First-principles data

transition-state theory on r2SCAN+rVV10 gives methoxo(methyl)bis(methylcyclopentadienyl)hafnium adsorbed on a full inhibitor layer of acetic acid (bound by AcOH + OH* → C2H3O2* + H2O; 3.4 per nm²) on amorphous SiO2 with 4.1×10¹⁴ OH/cm² (1.45 nm² cell) (remark: not checked against measurements; one patch of a glass that a learned potential made; the slab has a lower form; with estimated vibrations) an Arrhenius parameter E_a of molecular desorption at 250 °C of 0.75 eV, a log10 of the prefactor of molecular desorption in s⁻¹ at 250 °C of 18.8, a log10 of the first-order rate constant for molecular desorption in s⁻¹ at 150 °C of 9.7, a log10 of the first-order rate constant for molecular desorption in s⁻¹ at 250 °C of 11.5 and a log10 of the first-order rate constant for molecular desorption in s⁻¹ at 350 °C of 12.6.
optB88-vdW//r2SCAN+rVV10 predicts that the reaction HfCp2Cl2 → Hf(C5H5)2Cl* + Cl* (opening one of the surface's Si-Si bonds; HfCp2Cl2 = dichlorobis(cyclopentadienyl)hafnium) on Si(100)-2×1:H, with a single H on every dimer atom (1.18 nm² cell) (remark: not checked against measurements) has a reaction energy to the adsorbed products, relative to the separated reactants of -0.06 eV.
RPBE + dilute-defect thermodynamics predicts that AlZr3 (No. 221) (0.2 at.% excess Al) (remark: the same calculation in r2SCAN missed its lab check on diffusion in compounds; a lower path may exist) has an effective activation energy for divacancy-mediated diffusion at 300 °C (formation + migration) of 6.00 eV.
DFT-r2SCAN gives Al-terminated D022 Al3Ti(001) with a flat, clean surface (primitive surface cell) (remark: not checked against measurements) a probability of electron reflection into another band of 0.11.
harmonic transition-state theory on rev-vdW-DF2 gives the reaction CH3Cl* → CH3* + Cl* on Si-terminated PtSi(011) (axes b < a < c) (remark: this method missed its lab check on barriers) a log10(k_f/s⁻¹) at 200 °C of 7.6, a log10(k_f/s⁻¹) at 300 °C of 8.4, a log10(k_f/s⁻¹) at 400 °C of 9.1, a log10 of the reverse reaction rate per site in s⁻¹ at unit coverages and 300 °C of -13.7 and a log₁₀ of the surface reaction probability per collision from the gas phase at 300 °C of -3.6.
DFT-r2SCAN predicts that the As_{O} defect in bixbyite In2O3 (charge +1) (remark: such values missed their lab check, which had only other elements) has an initial-state ΔBE(In 3d) vs. defect-free crystal (single atom at r = 3.5 Å from defect center) of 0.24 eV and an initial-state ΔBE(In 3d) vs. defect-free crystal (single atom at r = 4.2 Å from defect center) of 0.65 eV.
detailed balance with unit sticking on r2SCAN+rVV10//rev-vdW-DF2 predicts that the HN(CH3)2 adsorbate on Cu(111) (remark: the same calculation in rev-vdW-DF2 missed its lab check on binding energies) has a log10 of the thermal desorption rate constant k_des in s⁻¹ at 200 °C of 6.2, a log10 of the thermal desorption rate constant k_des in s⁻¹ at 300 °C of 7.9 and a log10 of the thermal desorption rate constant k_des in s⁻¹ at 400 °C of 9.2.
DFT-r2SCAN predicts that the AlRh(111) surface (No. 221) (15.5 Å slab, relaxed in the 1×1 cell, cut between atomic planes 0.86 Å apart, with Al outermost on one side and Rh on the other, on the side cut with Rh outermost, for the Al atom 2.39 Å below the outermost atom) has an outward displacement from the ideal bulk position of 0.01 angstrom, an in-plane displacement from the bulk position of 0.00 angstrom, a Bader effective charge Q of 2.10 e and a shortest aluminum-rhodium distance of 2.387 angstrom.
LAK ΔSCF on r2SCAN geometries predicts that an O atom (neighbours Ga at 1.84 Å (which has 4 O), Ga at 1.86 Å (5 O), In at 2.40 Å (6 O); 2.36 Å from the defect) at interstitial H (charge -1; as H on metal; nearest metals Ga at 1.5 Å, Ga at 2.2 Å, Ga at 2.8 Å, Ga at 3.1 Å and Ga at 3.7 Å) in amorphous oxide of In and Ga in the atomic ratio 1:2 (remark: not checked against measurements; a learned potential made the glass; usually not the lowest form at this charge; includes a lasting rearrangement of the glass; without the cell's charged background, about 0.2 eV higher per unit of positive charge) has an O 1s core-level binding energy shift relative to the O average in the defect-free film of -0.49 eV.
PBEsol ΔSCF on r2SCAN+rVV10 geometries predicts that a Cl atom (in Cl3Hf; bonded to Hf; Cl-Hf 2.33 Å) of the adsorbed product of the step Si-H* + HfCl4 → Si-HfCl3* + HCl on 4H-SiC(0001) with a full monolayer of hydrogen atop the surface silicon atoms (coverage 1.02 per nm²) (remark: not checked against measurements; the product may have lower forms) has a ΔE_B(Cl 2p3/2) relative to Hf-bonded Cl in HfCl4 gas of -2.03 eV.
DFT-HSE06 gives V_O near the nitrided SiO2/polar-face 4H-SiC interface (4.3 Å into the amorphous SiO2 from interface 2, the C face, (000-1), of 4H-SiC against nitrided SiO2, at a site bonded to 2 Si) (remark: one site in one model) a M_tot (spin) for charge state 0 of 0.00 μ_B and a shortest Si-Si distance across the vacancy in charge state 0 of 2.48 angstrom.
DFT (LDA) gives rutile-phase TiO2 containing 2 Al in place of Ti and 1 vacant O site per 16 formula units (lowest arrangement found, (001) film clamped to the lattice of RuO2, space group Fmm2, the ideal rutile cell's axes a ≤ b, single domain at 0 K and fixed strain) (remark: the same calculation in r2SCAN+rVV10 missed its lab check; the rutile cell can't hold a distortion that may lower it; functionals disagree over twofold along one direction; functionals disagree on whether it's polar; the cell is polar, so this may be a frozen ferroelectric's response; undoped rutile TiO2 comes out much too soft) a lowest eigenvalue of ε(0) of 59.9, an intermediate principal value of the static permittivity tensor of 71.2 and a highest principal value of the static permittivity tensor of 266.
r2SCAN-D4//ωB97X-D3(BJ) gives the gas-phase dissociative ionization e⁻ + SnH2Me → SnHMe + H⁺ + 2 e⁻ (remark: not checked against measurements) a 0 K thermochemical threshold energy of 15.72 eV.
DFT-HSE06 predicts that substitutional N at the O site in a-InGaZnO with In:Ga:Zn = 1:1:4 (at an O site originally bonded to Ga at 1.84 Å, Zn at 1.99 Å, In at 2.18 Å, Zn at 2.25 Å) (remark: a learned potential made the glass; not checked against measurements, and a related check on crystals missed; one site in one model) has an E(+1/−1) - E_VBM of 1.19 eV.
PBEsol ΔSCF on r2SCAN+rVV10 geometries predicts that a C atom (in CH3; bonded to 3 H, and to 3 Ru of the surface) of reacted AlMe3 (split into C2H6Al (on O and Ru) and CH3 (on Ru)) on Ru(0001)-(2×2) with 0.25 ML of O in hcp sites (coverage 0.99 per nm²) (remark: not checked against measurements; other products may be lower) has a chemical shift of the carbon 1s binding energy relative to carbon bound to 3 H and Al in vapour-phase trimethylaluminium, after adding the work function that the surface has before adsorption of -0.24 eV.
HSE06 ΔSCF gives a Ge atom (bonded to 1 B at 2.07 Å, 2 Si at 2.43 to 2.44 Å and 1 Ge at 2.44 Å; bonded to the added B; 2.0 Å into the Si0.5Ge0.5 from the interface) at a Si dangling bond (backed by two Si and one Ge, a centre of the Pb family) with B in place of the Si (charge -1; spin moment 1 μB; 1.1 Å into the Si0.5Ge0.5 from the interface) in a stack of SiO2 on Si0.5Ge0.5(001) biaxially strained to the Si lattice constant (remark: atoms' shifts narrowly missed their lab check; one small model of the interface; the alloy is an ordered stand-in; the mean of any spin-split line) a ΔBE (Ge 2p, same atom, with defect minus without) of -0.56 eV.
DFT-r2SCAN predicts that Al substituting for Ru at the metastable form of the coincidence interface of RuAl(110) with O-terminated α-quartz SiO2(0001) (substituting for Ru 0.5 Å from the interface plane, one antisite atom per 1.26 nm², matched at 10:6 surface cells, rotated by 0°, SiO2 strained by 1.1% and -1%) (remark: not checked against measurements; an idealized interface, with no sites tried inside the SiO2; the partner has distorted; the clean interface may be only metastable; may not be fully relaxed; the host has moments that may be an artifact; the interface was relaxed in a higher electronic state) has an impurity segregation energy with respect to a substitutional lattice site in bulk RuAl (negative if bound) of -3.08 eV.
PBE0-D3(BJ)//ωB97X-D3(BJ) predicts that the gas-phase dissociative electron attachment e⁻ + Sn(tBu)(NMe2)3 → Sn(NMe2)3⁻ + tBu (remark: not checked against measurements) has a 0 K thermochemical threshold energy of -0.11 eV.
DFT-r2SCAN gives a Ga atom (bonded to 4 O; 3.18 Å from the defect) at an O vacancy (charge +2; the missing O was bonded to 3 Ga; nearest metals Ga at 2.4 Å, Ga at 2.4 Å, Ga at 3.0 Å, Ga at 3.2 Å and Ga at 3.5 Å) in glassy Ga2O3 (remark: not checked against measurements; a learned potential made the glass; includes a lasting rearrangement of the glass; without the cell's charged background, about 0.2 eV higher per unit of positive charge; with the core hole its sign may differ) an initial-state Ga 1s core-level shift (CLS) from the mean Ga binding energy in the defect-free film of 0.31 eV and an initial-state Ga 1s core-level binding energy shift relative to the same atom in the defect-free structure of 0.36 eV.
optB88-vdW//r2SCAN+rVV10 predicts that the reaction RuO4 → RuO4* (between the inhibitors) at a full inhibitor layer of benzotriazole (bound by benzotriazole → C6H4N3* + ½ H2; 5.0 per nm²), less one molecule per cell, on bare TiN(100) (1.78 nm² cell) (remark: not checked against measurements) has a reaction energy to the adsorbed products, relative to the separated reactants of -5.06 eV.
r2SCAN+rVV10//rev-vdW-DF2 predicts that the reaction Rh(hfac)(CO)2* + O* → Rh(hfac)(CO)* + CO2* on Rh(211) (hfac: hexafluoroacetylacetonate) (remark: the same calculation in rev-vdW-DF2 missed its lab check; the saddle is only one stage's, and another may be higher; DFT didn't follow the whole path; the slab's lower magnetic state isn't used) has an E_TS − E_IS, with the reactants adsorbed separately as the initial state of 1.41 eV.
RPBE on r2SCAN geometries gives Be on Au's site at the top of the slip by 1/6[11-2] on (111) in Au (Fm-3m) (remark: not checked against measurements; a lower structure may be missing) a segregation energy at the site closest to the fault plane (negative = bound) of -0.049 eV.
vdW-DF2 gives CF2 adsorbed on bare Co(0001) (coverage 1.19 per nm², intact) (remark: the same calculation in r2SCAN+rVV10 missed its lab check; at best metastable, as a reacted form is lower in r2SCAN+rVV10) an energy of adsorption, negative when adsorption is favorable of -1.75 eV.
LAK + Boltzmann transport predicts that bcc-W(110) + 1 F adatom/cell (114 Å² surface cell) (remark: the same calculation in r2SCAN missed its lab check) has a drift-momentum loss fraction 1 − p on electron scattering (specular = 0) of 0.260, a resistivity size-effect coefficient per surface, Δρ × t, thick-film limit, average over current directions of 4.24 μΩ cm nm, a surface-scattering contribution to the resistivity–thickness product per surface, thick-film limit, current along [001] of 5.78 μΩ cm nm, a surface-scattering contribution to the resistivity–thickness product per surface, thick-film limit, current along [1-10] of 2.68 μΩ cm nm, a cross section for diffuse scattering per defect of 26.3 Å² and a Δ(ρt) relative to the clean surface, per defect per nm² of 4.29 μΩ cm nm.